Computed values

Task: estimate the r2SCAN result for Si3≡C• + SH near the polar-face SiO2/4H-SiC interface (1.0 Å inside 4H-SiC from interface 2, SiO2/4H-SiC on the (000-1) C face) (remark: one site in one model; the site was built around H, so may be tight; a lower structure may be missing; its depth differs with its charge; not checked against measurements).
Answer: EB vs. free SH radical, positive if bound, constant charge 0 0.99 eV, binding energy (positive if bound) relative to a free SH radical (Fermi level at the VBM of 4H-SiC) 0.99 eV, binding energy (positive if bound) relative to a free SH radical (Fermi level at mid-gap of 4H-SiC) 0.99 eV and binding energy (positive if bound) relative to a free SH radical (Fermi level at the CBM of 4H-SiC) -0.25 eV